Computed values

Calculations on the monocation [CrF(OH)(H₂O)₄]⁺ in water solution (octahedral, quartet) with ωB97M-V/SMD//B3LYP-D4 with no outer waters yield an IAO net charge q(Cr) of 1.57 e, an IAO atomic charge of the fluorine ligand of -0.67 e, a partial charge on the hydroxide ligand from intrinsic atomic orbital analysis of -0.57 e, a mean net charge per inner-sphere water molecule in the intrinsic atomic orbital basis of 0.17 e, a highest IAO charge on any H atom of 0.443 e and a Nα − Nβ on Cr of 2.87.